- cobalt hafnium bromide CoHf₆Br₁₅ (Im3̄m, no. 229): HSE calculated bandgap energy 1.94 eV